First-principles data

r²SCAN predicts that substitutional Co on Si sites at the CoSi(001)/TiN(111) interface (B20 CoSi, N-terminated TiN) (antisite substitution for Si at a distance of 1.8 Å from the interface plane, one antisite per 1.15 nm², 6:15 surface-cell coincidence, 0° rotation, strain on TiN 1.5% and -2.4%) (remark: not checked against measurements; an idealized interface, with no sites tried inside the TiN; the host has moments that may be an artifact; the interface was relaxed in a higher electronic state) has an energy of the segregated solute minus that of the solute on a substitutional site in bulk CoSi of -0.85 eV.